Computed values

Crystal & Space group & System & Theory & Absolute Seebeck coefficient S(T = 300 K) at doping level N = 1e+18 cm⁻³ [μV K⁻¹] & Absolute Seebeck coefficient S(T = 300 K) at doping level N = 1e+19 cm⁻³ [μV K⁻¹] & Absolute Seebeck coefficient S(T = 300 K) at doping level N = 1e+20 cm⁻³ [μV K⁻¹] \\
\hline
K4BeAs2 & R-3m, rhombohedral & CB electrons & HSE06 with spin–orbit coupling & -331 & -150 & -41 \\